{"compound": "As2Te3 (arsenic(III) telluride)", "space_group": "P6_3, #173", "system": "(0001)-oriented surface", "method": "r2SCAN+D4", "surface formation energy [J m⁻²]": 0.16}